First-principles data

LDA + Kubo-Greenwood on PBEsol geometries predicts that random substitution of nickel by silicon in dinickel silicide (space group Pnma, No. 62) (9% of Ni sites, equivalent to 6.2 per 100 total lattice sites, no thermal vibrations, isotropic average) (remark: not checked against measurements) has a residual resistivity ρ0 of 71.2 μΩ-cm and a ρ_res/c (c = defect concentration) of 11 μΩ cm per % of sites.
PBEsol + Kubo-Greenwood gives random vacancies on the Nb sublattice of niobium disilicide (space group P6222, No. 180) (10% of Nb sites, equivalent to 3.2 per 100 total lattice sites, no thermal vibrations, isotropic average) (remark: not checked against measurements) a residual resistivity ρ0 of 173 μΩ-cm and a ρ_res/c (c = defect concentration) of 54 μΩ cm per % of sites.
PBEsol + Kubo-Greenwood predicts that O atoms randomly occupying interstitial sites in ruthenium aluminide (space group Pm-3m, No. 221) (6.1 defects per 100 lattice sites, static lattice, directionally averaged) (remark: not checked against measurements) has a residual resistivity ρ0 of 43.3 μΩ-cm and a ρ_res/c (c = defect concentration) of 7.1 μΩ cm per % of sites.
r2SCAN + Kubo-Greenwood on PBEsol geometries predicts that random vacancies on the Si sublattice of tungsten disilicide (space group I4/mmm, No. 139) (18% of Si sites, equivalent to 12.2 per 100 total lattice sites, no thermal vibrations, isotropic average) (remark: not checked against measurements; the host has few or slow carriers, so it may be off severalfold; a cell changed shape, which a film might not allow) has a residual resistivity ρ0 of 193 μΩ-cm and a ρ_res/c (c = defect concentration) of 16 μΩ cm per % of sites.
LDA + Kubo-Greenwood on PBEsol geometries gives random substitution of silicon by titanium in titanium disilicide (space group Fddd, No. 70) (18% of Si sites, equivalent to 11.9 per 100 total lattice sites, no thermal vibrations, isotropic average) (remark: not checked against measurements; a cell changed shape, which a film might not allow) a residual resistivity ρ0 of 167 μΩ-cm and a ρ_res/c (c = defect concentration) of 14 μΩ cm per % of sites.
r2SCAN + Kubo-Greenwood on PBEsol geometries predicts that random substitution of nitrogen by chlorine in dimolybdenum nitride (space group I41/amd, No. 141) (36% of N sites, equivalent to 12.0 per 100 total lattice sites, no thermal vibrations, isotropic average) (remark: not checked against measurements; the perfect host distorts too; even the perfect host changes shape in PBEsol, so it may not keep this structure; the lattice partly rebuilt itself on relaxing; a cell changed shape, which a film might not allow; not fully relaxed) has a residual resistivity ρ0 of 159 μΩ-cm and a ρ_res/c (c = defect concentration) of 13 μΩ cm per % of sites.
r2SCAN + Kubo-Greenwood on PBEsol geometries predicts that random vacancies on the Ir sublattice of iridium monosilicide (space group Pnma, No. 62) (6% of Ir sites, equivalent to 3.0 per 100 total lattice sites, no thermal vibrations, isotropic average) (remark: not checked against measurements; part may come from the host's own distortion) has a residual resistivity ρ0 of 132 μΩ-cm and a ρ_res/c (c = defect concentration) of 44 μΩ cm per % of sites.
r2SCAN + Kubo-Greenwood on PBEsol geometries gives antisite disorder in Al3Zr (space group Pm-3m) (long-range order parameter 0.74, where 1 is ordered and 0 random, atoms at rest, averaged over directions) (remark: not checked against measurements) a residual resistivity ρ0 of 107 μΩ-cm.
LDA + Kubo-Greenwood on PBEsol geometries predicts that randomly placed Al vacancies in Ni5Al3 (space group Cmmm) (6.2 per 100 lattice sites, or 17% of the Al sites, atoms at rest, averaged over directions) (remark: not checked against measurements) has a residual resistivity ρ0 of 73.8 μΩ-cm and a ρ_res/c (c = defect concentration) of 12 μΩ cm per % of sites.
r2SCAN + Kubo-Greenwood on PBEsol geometries gives randomly placed Si atoms on Hf sites in HfN (space group Fm-3m) (2.9 per 100 lattice sites, or 6% of the Hf sites, atoms at rest, averaged over directions) (remark: not checked against measurements) a residual resistivity ρ0 of 29.7 μΩ-cm and a ρ_res/c (c = defect concentration) of 10 μΩ cm per % of sites.
r2SCAN + Kubo-Greenwood on PBEsol geometries gives random vacancies on the Ir sublattice of AlIr (space group Pm-3m, No. 221) (12% of Ir sites, equivalent to 6.1 per 100 total lattice sites, no thermal vibrations, isotropic average) (remark: not checked against measurements; over 15% unsure, as the sampled cells differ; spin-orbit coupling, which is left out, would probably raise it) a residual resistivity ρ0 of 71.1 μΩ-cm and a ρ_res/c (c = defect concentration) of 12 μΩ cm per % of sites.
LDA + Kubo-Greenwood on PBEsol geometries predicts that random substitution of aluminum by osmium in Al3Os2 (space group I4/mmm, No. 139) (Mott two-current model, 6.0 in every 100 lattice sites, equivalent to 10% of Al sites, spins initialized ferromagnetically, lattice vibrations neglected, direction-averaged) (remark: not checked against measurements; over 15% unsure, as the sampled cells differ; spin mixing could raise it) has a residual resistivity ρ0 of 204 μΩ-cm and a ρ_res/c (c = defect concentration) of 34 μΩ cm per % of sites.